Simulation summary

When a silicon-on-sulfur antisite in monoclinic Cu$_2$SiS$_3$ (4a site at (0.39, 0.08, 0.14)) is calculated with hybrid DFT (HSE06) (remark: further charges may be stable), the transition level above valence band (0/-1) is 0.67 eV, the transition level below conduction band (0/-1) is 1.79 eV, the transition level above valence band (-1/-2) is 1.63 eV and the transition level below conduction band (-1/-2) is 0.82 eV.
We ran hybrid DFT (HSE06) on iron at the boron position in h-boron nitride (No. 194) and found that its transition level above valence band (+1/0) is 0.62 eV, its transition level below conduction band (+1/0) is 4.90 eV, its transition level above valence band (0/-1) is 3.63 eV, its transition level below conduction band (0/-1) is 1.89 eV, its transition level above valence band (-1/-2) is 5.29 eV and its transition level below conduction band (-1/-2) is 0.23 eV.
When aluminum at the zinc position in silver zinc gallium oxide (AgZn$_2$GaO$_4$) (No. 121) is calculated with r²SCAN with HSE06 band edges (remark: further charges may be stable), the transition level above valence band (+1/0) is 1.62 eV and the transition level below conduction band (+1/0) is 0.03 eV.
We ran DFT (r2SCAN) on the tin–hydrogen complex (Sn$_{\mathrm{Ge}}$–H$_{\mathrm{i}}$) in zinc-blende SiGe (atomically ordered alloy) (remark: Sn_Ge–H_i(+1) can rearrange into a lower defect) and found that its transition level above valence band (+1/-1) is 0.25 eV.